First-principles data

Crystal	Symmetry	System	measured	Method	Remark	Result
CdAs2	P41212, No. 92	temperature: 300, bands: hse06, carriers: holes, doping: 19	-	perturbation theory (r²SCAN)	-	ε_∞ used in AMSET 10.7
Mn4Fe3Ga2	P-1	-	-	r²SCAN+DMFT at 600 K with a fixed double counting, paramagnetic, with an assumed rate for phonons	-	ρ(T = 600 K) calculated within DMFT 150 micro-ohm cm; paramagnetic DMFT Seebeck coefficient at 600 K 0.0 μV K⁻¹
Ba4PdAs2	I-42d	-	-	r²SCAN+rVV10	-	magnetic moment per atom 0.00 μB/atom
VO2(M1)	P21/c	-	refractive index 2.51 (at 630 nm)	PBEsol+U, on the structure from r²SCAN+U, of the electrons alone, at long wavelengths	-	optical refractive index 3.244; n_max − n_min 0.250
TlTmS2	R-3m, No. 166	-	-	HSE06	4f levels left out	calculated minimum direct energy gap 3.28 eV; calculated band-gap energy (incl. SOC) 1.74 eV
Rb2SnTe3	P-1	temperature: 300	-	Boltzmann equation in the hybrid HSE06	-	phonon ⟨Γ/ω⟩ at 300 K (HSE06, BTE) 8.93 %
Y2Al2C3	R-3m	temperature: 600, bands: hse06	-	Boltzmann transport at a constant relaxation time (r²SCAN's bands fitted to HSE06's, with spin-orbit coupling)	-	Seebeck coefficient α (no doping, 600 K) -174 μV K⁻¹
Mo6OsGe	Pm-3	(210) surface	-	r²SCAN	-	surface energy γ 2.84 J/m2
Be2VBO6	C2, No. 5	temperature: 300, grain: 20, mass of: B, mass: 27.0	-	Boltzmann equation in the hybrid HSE06, with B's mass set to 27	-	direction-averaged κ_L (20 nm grains, 300 K, HSE06 phonon BTE, one element's mass modified) 7.10 W/mK
ZnAs2Cl2	R-3m, No. 166	temperature: 300	-	r²SCAN+D4	-	lattice thermal conductivity along the most conductive direction at 300 K (BTE, r2SCAN) 8.51 W/mK; isotopically pure average lattice thermal conductivity at 300 K (r2SCAN, BTE) 5.81 W/mK; 4-phonon to total scattering rate ratio for heat-carrying modes (phonon BTE, r2SCAN, 300 K) 15.0 %; Λ at κ_cum/κ_L = 0.5 (r2SCAN phonon BTE, 300 K) 34.7 nm; lattice contribution to the thermal conductivity along a at 300 K (Boltzmann transport, r2SCAN functional) 8.51 W/mK; lattice thermal conductivity along the b axis at 300 K (BTE, r2SCAN) 8.51 W/mK
HgCd2ZnSe4	I-42m	-	-	r²SCAN+rVV10	-	V/N 26.9 Å^3/atom
KNiF5	Pna21, No. 33	-	-	r²SCAN	-	V/N 13.8 Å^3/atom
MgAl2SiP4	Pc, No. 7	-	-	r²SCAN	without LO-TO splitting	ω_max(Γ) 485 cm-1
Be4Si11H21	P-1, No. 2	-	-	r²SCAN with independent particles and HSE06's gap	-	constringence 11.0; spread of the absorption onset energy E_onset between polarisations 1.67 eV; high-frequency dielectric constant ε_∞ in the independent-particle approximation 4.07; theoretical maximum solar cell efficiency for a film 500 nm thick 2.1 %; α at λ = 589 nm 0.00 per μm
MgCo(CO3)2	R-3, No. 148	temperature: 300	-	r²SCAN+U	-	four-phonon contribution to the total scattering rate of heat-carrying phonons at 300 K (BTE, r2SCAN+U) 8.7 %; MFP above which phonons contribute half of κ_L at 300 K from the Boltzmann transport equation with r²SCAN+U 19.5 nm
Ba4HgSi	I4, No. 79	-	-	PBEsol	-	bulk modulus 20 GPa